formula  space group  system  method  result  experiment
NiRhAl2  P4/mmm  -  PET-OMAD-S (machine-learned potential)  elastic stiffness c44 112.4 GPa; νH 0.316; longitudinal sound velocity vl (polycrystalline) 6.122 km/s; polycrystalline transverse sound velocity 3.173 km/s; θD from the mean sound velocity 456.1 K  -
hcp Hf  P63/mmc  2 GPa  r²SCAN  density of states within about 0.2 eV of the Fermi energy 0.663 states/eV per atom; average band velocity magnitude at EF 4.264 10⁵ m/s; Drude plasma energy ħω_p averaged over directions 4.327 eV; Drude plasma frequency for light polarized in the basal plane 4.245 eV; intraband plasma frequency ωp (E ∥ c) 4.487 eV; direction-averaged ρλ 13.94 10⁻¹⁶ Ω m²  -
ordered In0.25Sc0.25Al0.5N  R-3m  at the lattice parameters of YScAl2N4  PET-MAD-S 1.6 (machine-learned potential)  softest optical mode frequency at q = 0 (negative if unstable) 115.1 cm^-1  -
NaCl-type HfC  -  -  PBEsol  K0 254 GPa  bulk modulus 242 GPa (B1 NaCl, 298 K)
PtCuAl3  P3m1  at the lattice parameters of CoCuAl3  r²SCAN  (ρλ)_c 18.82 10⁻¹⁶ Ω m²  -
RuNi  R-3m  -  rSCAN  mean atomic volume 12.2 Å^3/atom  -
BaHgO2  R-3m  -  PBEsol  G_Hill 11.52 GPa; E_Hill 32.20 GPa; elastic stiffness c11 63.86 GPa; elastic stiffness c12 31.86 GPa; elastic stiffness c13 45.24 GPa  -
HfTa2C3  P-3m1  -  PBEsol  K0 312 GPa  -